First-principles data

With r²SCAN on HSE06 geometries, we obtain for a Mg_B-Hᵢ pair in hexagonal boron nitride (at the measured lattice, charge -1, spin 1/2, about Cs symmetry, nucleus: B with 3 N at 1.48 to 1.51 Å, with the most spin) (remark: this charge is never the stable one) a quadrupole coupling eQVzz/h of ¹¹B of 0.91 MHz and a net spin on the atom (in its Voronoi cell) of 0.408 electrons.